Calculated properties

When Gd2Lu3Tl3 (P63/mcm) is calculated with PBE+U, the net spin moment is 0.00 μB per atom.
We ran DFT (PBEsol) on CoNiSi4 (R-3m) (+2% biaxial strain in the (0001) plane) (remark: doubtful) and found that its direction-averaged in-plane stress σ_ip (positive for tension) is 6.946 GPa.